First-principles data

La5As4S (Fmmm) / rev-vdW-DF2 / density of electronic states g(E) within roughly 0.4 eV on either side of the Fermi level 0.228 states/eV per atom
Mg4Au3Ga (No. 123) / BEEF-vdW / density of electronic states g(E) within roughly 0.4 eV on either side of the Fermi level 0.282 states/eV per atom